At the HSE level, MgIn2SiAs4 (I-4) shows a calculated bandgap of 1.16 eV.

According to r²SCAN, InSn5Te4 (I4/mmm) has a bulk elastic modulus of 43 GPa.

According to phonons at Γ and the response to a field (r2SCAN+rVV10), orthorhombic Ga3 Se1 Te2 (Cmcm) (temperature: 900, bands: hse06, carriers: electrons, doping: 19) has a static permittivity entered in the AMSET transport calculation of 9.7 and an effective PO phonon energy ħω_PO of 27 meV.

At the r²SCAN level, NiV2N3 (P63/mcm) shows a calculated bandgap of 0.00 eV.

At the r²SCAN level, the (101) surface of chalcopyrite CdSiAs2 (I-42d) shows a surface energy per unit area of 0.80 J m⁻².

According to G0W0@r2SCAN (with r2SCAN's spin-orbit coupling added), MgZnO2 (P4/nmm) has a calculated lowest direct G₀W₀ quasiparticle gap including SOC of 5.60 eV and a calculated Eg,dir − Eg (G0W0+SOC) of 1.14 eV.

According to r²SCAN, hexagonal C6 F5 Sr3 (P-6m2) has a reflectivity difference ΔR between polarisations at λ = 633 nm of 79 points, an imaginary part of the interband dielectric function averaged over 800–2500 nm of 0.1, a volume-normalized absorption cross-section of a small spherical particle in water, averaged over λ = 700–1350 nm of 43.7 μm² per μm³ and a volume-normalized absorption cross-section of a small spherical particle in water, averaged over λ = 400–700 nm of 5.6 μm² per μm³.

According to r²SCAN, the (100) facet of tetragonal ordered ZnGe0.5Si0.5N2 (I-4) has a surface energy per unit area of 3.33 J m⁻².

According to r2SCAN+rVV10, from the optical spectrum, triclinic Bi2 F12 Hg3 Ta1 (P-1) has a Drude plasma energy ħω_p of 3.06 eV.

At the GGA-PBEsol level, K2TlSbTe3 (P213) shows a bulk elastic modulus of 14 GPa.

According to r2SCAN+U, Mg3V2O7(OH)2 (P-3m1) has a modulus of rigidity (G) of 33.2 GPa and a modulus of elasticity of 85 GPa.

At the r²SCAN level, hexagonal Ge1 Mo1 Zr1 (P-62m) shows a mass per unit volume of 8.21 g/cm^3, a formation energy with respect to competing phases of 99 meV per atom, a cohesive energy of 5.62 eV/atom and an electronic density of states at the Fermi level N(EF) of 0.71 per eV per atom.

At the r2SCAN+rVV10 level, α-KrF2 (I4/mmm) shows a ΔEf of -0.15 eV/atom. Experiment gives KrF2 (solid) a formation enthalpy of 18.8 kJ/mol (298 K).

At the HSE level, Be2PoTe (I-42d) shows a magnetization M of 0.00 μB per atom.

At the Meep, on r2SCAN with the gap of HSE06 level, rhombohedral Bi3 Ir8 S3 Sb5 Se5 (R3) shows a wire grid polarizer contrast ratio at 365 nm of 63.1 dB and a wire-grid transmission for the passed polarisation at 365 nm of 58 %.

According to GGA-PBEsol, LuHfZnGa3Al10 (P4mm) has a ΔEf of -0.21 eV/atom.